Y6LaSbO12 (R-3) by r2SCAN (remark: doubtful: the cell and its end members may not have kept one structure) -> formation energy referenced to the R3̄ phases of Y₃SbO₆ and Y₃LaO₆ 9.595 meV per atom